First-principles data

[PET-MAD corrected by r2SCAN+rVV10, by classical dynamics] barium scandium oxide (BaSc₂O₂) [No. 139], temperature: 1200: average linear CTE (300–1200 K, MD with a DFT-corrected MLIP) = 0.2 ppm/K